DFT results

PbSnS2 (P-1, No. 2), neutral vacant Sn site (VSn), 32 atoms per supercell; r2SCAN meta-GGA; mean outward shift of the defect site's first shell of neighbours: 0.158 Å
Sr4GeTeI2 (P2/m, No. 10), neutral I on the Te site (ITe), 32 atoms per supercell; r2SCAN meta-GGA; mean outward shift of the defect site's first shell of neighbours: 0.104 Å; largest shift of a host atom: 0.119 Å
Pb4S2SeTe (C2, No. 5), neutral S on the Se site (SSe), 32 atoms per supercell; r2SCAN meta-GGA; mean outward shift of the defect site's first shell of neighbours: -0.055 Å; largest shift of a host atom: 0.097 Å
In3AlP2As2 (C2, No. 5), neutral Al on the As site (AlAs), 32 atoms per supercell; r2SCAN meta-GGA; mean outward shift of the defect site's first shell of neighbours: 0.062 Å; largest shift of a host atom: 0.177 Å
CrTiCN (P-1, No. 2), neutral vacant Cr site (VCr) (next to 4 C and 2 N), 32 atoms per supercell; DFT (PBEsol); mean outward shift of the defect site's first shell of neighbours: 0.027 Å; largest shift of a host atom: 0.101 Å
Mg2AlBiO6 (R3, No. 146), neutral vacant O site (VO) (site 2 of 2), 40 atoms per supercell; r2SCAN meta-GGA; mean outward shift of the defect site's first shell of neighbours: 0.080 Å; largest shift of a host atom: 0.263 Å
LaYAuZn (P4mm), neutral Y vacancy, 32-atom cell; r2SCAN meta-GGA; mean outward shift of the defect site's first shell of neighbours: 0.000 Å; largest shift of a host atom: 2.690 Å
Ca5InSi2 (Fmmm, No. 69), neutral Ca on the In site (CaIn), 32 atoms per supercell; r2SCAN meta-GGA; mean outward shift of the defect site's first shell of neighbours: 0.206 Å; largest shift of a host atom: 0.231 Å